{"formula": "Ta-W-Nb compound Ta3W4Nb", "sg": "Pmm2, #25", "xc": "DFT (r2SCAN)", "cell volume per atom [Å³/atom]": 17.2}